First-principles data

1. Y2Ac3Al3O12 (Ia-3d): DFT (r2SCAN) G-modulus 69 GPa, elastic modulus 178 GPa
2. Ti4N3 (C2/m): DFT (r2SCAN) G-modulus 134 GPa, elastic modulus 337 GPa
3. Ag2Pt2O7 (Fd-3m), neutral vacant O site (Va_O): DFT (r2SCAN) vacancy-induced Δμ_tot 2.27 μ_B
4. NaTa11B4Bi2 (I-4m2): DFT (r2SCAN) net magnetic moment μ 0.00 Bohr magnetons per atom
5. dimanganese arsenide (Pnma): DFT (r2SCAN) D_calc 6.67 g/cm^3, energy relative to competing phases 29 meV atom⁻¹, crystal binding energy relative to isolated atoms 3.44 eV atom⁻¹, density of states at the Fermi level 0.31 per eV per atom
6. Ba5SrPb2Ti3SnO18 (Cm): DFT (r2SCAN) D_calc 6.91 g/cm^3, crystal binding energy relative to isolated atoms 5.60 eV atom⁻¹
7. Ca2N (R-3m), (0001) surface: r2SCAN+rVV10 surface energy 0.57 J/m2
8. ScSnF5·H2O (Cm): r2SCAN+rVV10 cell volume per atom 13.8 Å³ per atom
9. NiCuGa3 (11-20) surface (P3m1): the study of adsorption in HSE06 (starting from r2SCAN's structures) HSE06 adsorption energy of H -0.17 eV
10. La3As2Cl2 (0001) surface (R-3m): r2SCAN+D4 surface energy 0.07 J/m2
11. Nb7MoCo8Sn8 (F-43m): DFT (r2SCAN) cell volume per atom 17.3 Å³ per atom
12. Ag2Au3Sc5O10 (C2/m): hybrid DFT (HSE06) calculated energy band gap 3.08 eV
13. gadolinium molybdate (Ia-3d): a learned potential, on slabs that it relaxed and DFT didn't average surface energy of the equilibrium crystal shape from slabs relaxed with a machine-learned potential rather than DFT 0.65 J/m2, surface area share of the dominant form in the equilibrium morphology (slabs relaxed by ML potential, not DFT) 77 %, flatness of the equilibrium crystal shape from slabs relaxed with a machine-learning potential rather than DFT 1, elongation of the Wulff construction from slabs optimized with a machine learning interatomic potential but not with DFT 1, ECS sphericity from MLFF-relaxed slabs without DFT relaxation 0.94
14. thallium metaphosphate (100) surface (P2_1/c): DFT (r2SCAN) surface energy 0.18 J/m2
15. Co2Pd2Pt (Cmcm): DFT (r2SCAN) net magnetic moment μ 1.05 Bohr magnetons per atom
16. Sc2Zr2Tl2C3 (R-3m): DFT (r2SCAN) net magnetic moment μ 0.00 Bohr magnetons per atom